Compound; Space group; Case; Theory; Remark; Result
clean Si(001)-2×1; -; band of the scissor of PH2 bonded to Si (one mode per cell) at the reacting site after the step PH3(g) → PH2* + H* (at the two atoms of one dimer (bare Si and bare Ge)), 2.4 nm² cell; DFT-PBEsol; "not checked against measurements; the product may have lower forms; rough, from few k-points"; infrared intensity (per cell, summed over both in-plane directions) 37 km/mol
elementary step Al(C₂H₅)₃* → Al(C₂H₅)₂* + C₂H₅* over the Al termination of Al₃Ti(110) in the presence of preadsorbed iodine (6.4 atoms/nm²); -; simulation cell of 1.4 nm² in the surface plane; r2SCAN+rVV10//rev-vdW-DF2; "the same calculation in rev-vdW-DF2 missed its lab check on clean surfaces' barriers; the barrier may be too high, as the path starts above the reactants' lowest state"; "activation barrier from the adsorbed reactant 2.02 eV; energy of the transition state relative to the gas-phase reactant 1.21 eV"
the reaction CH3CHOH* → CH3CHO* + H* on W(110); -; -; optB88-vdW//rev-vdW-DF2; not checked against measurements; reaction energy (each species adsorbed separately) -1.25 eV
amorphous InGaZnO4; -; reaction Ga-O + H2 → Ga-H + H-O of one molecule with one Ga-O bond, at one 2.13 Å bond picked for a low transition state, with the attacked Ga bonded to 5 O, and the leaving O to 2 Zn, 1 In and 1 Ga at angles of 93°, 121° and 129° to the bond; rev-vdW-DF2 on r2SCAN+rVV10 geometries; "the same calculation in r2SCAN+rVV10 missed its lab check on reaction energies; a learned potential made the glass; the search is unsure in glasses with a metal; reducing the cations instead may be far more favourable"; reaction energy (from the free gas and the empty glass, negative if favourable) 0.79 eV
gas-phase reaction SiH2(NHtBu)2 + H2O → SiH2(NHtBu)(OH) + tBuNH2; -; -; PBE0-D3(BJ); not checked against measurements; "reaction enthalpy at 298 K -37.5 kJ/mol; reaction entropy at 298 K and 1 bar 34 J/(mol K)"
Langmuir–Hinshelwood step CH* + O* → C* + OH* on Mo(110); -; -; harmonic transition-state theory on optB88-vdW//rev-vdW-DF2; the same calculation in rev-vdW-DF2 missed its lab check on barriers; "log10 of the forward rate constant in s⁻¹ (200 °C, per site at unit coverages) -8.3; log10 of the forward rate constant in s⁻¹ (300 °C, per site at unit coverages) -4.5; log10 of the forward rate constant in s⁻¹ (400 °C, per site at unit coverages) -1.9; log10 of the backward rate constant in s⁻¹ (300 °C, per site at unit coverages) 5.9"
β-Si₃N₄(0001) with NH₂ and NH coverages of 6.0 and 6.0 nm⁻²; -; "band of the scissor of NH2 bonded to two Si (one mode per cell) at the reacting site after the step N-MoCl4* + NH3 → N-MoCl3(NH2)* + HCl (earlier: MoCl5 binds at N-H and loses Cl as HCl; one surface proton had also moved), lateral cell size 1.5 nm²"; r2SCAN+rVV10; "not checked against measurements; the product may have lower forms"; infrared intensity (per cell, field normal to the surface) 24 km/mol
gaseous ReO3(OEt); -; -; PBE0-D3(BJ); -; "dipole moment 4.54 D; HOMO energy -9.42 eV; computed HOMO-LUMO gap 6.85 eV; zero-point energy 211.6 kJ/mol; standard entropy at 298 K 396 J/(mol K); harmonic wavenumber of the strongest infrared band 1021 cm-1"
4-layer stack of BN in Ab Bc Ca Bc stacking; -; sites labeled bottom to top, uppercase for anions and lowercase for cations; HSE06 on r2SCAN+rVV10 geometries; not checked against measurements; "valence band maximum relative to the vacuum above (at K) -6.507 eV; share of the valence band maximum on layer 1 from the bottom 100 %; share of the valence band maximum on layer 2 from the bottom 0.00 %; share of the valence band maximum on layer 3 from the bottom 0.00 %; share of the valence band maximum on layer 4 from the bottom 0.00 %; conduction band minimum relative to the vacuum above (at M) -0.976 eV"
monoclinic ZrO2; P21/c; interstitial H, charge +1, C1 symmetry, local vibrational mode: the highest of 2, mainly a stretch of O-H; DFT (r2SCAN); the neighbours' giving way would lower it by roughly 2%; "anharmonic fundamental wavenumber (along this mode alone) 3320 cm-1; anharmonic first-overtone wavenumber 6439 cm-1; anharmonic fundamental wavenumber (with D in place of H) 2453 cm-1; anharmonic H/D wavenumber ratio 1.353; anharmonic change of the wavenumber (from the harmonic one) -5.5 %"
gaseous BH2(AsH3); -; name: (arsine)dihydridoboron; ωB97X-D3(BJ); the neutral has a lower form; "Hirshfeld charge on the B atom -0.15 e; Hirshfeld charge on each lone H on the central B -0.07 e; Hirshfeld charge on the arsine ligand 0.30 e; Hirshfeld spin population on the B atom 0.60; Hirshfeld spin population on each lone H on the central B 0.04; Hirshfeld spin population on the arsine ligand 0.32"
monoclinic (P21/c) HfO2 with Ti on 6.25% of the cation sites; -; clamped to the polar phase's (111) plane at +2% biaxial strain, in its own lowest orientation, one quasi-random Hf30Ti2O64 cell; r2SCAN+rVV10; -; "mean Bader charge of Ti 2.35 e; mean Bader charge of Hf 2.72 e; mean Bader charge of O -1.35 e"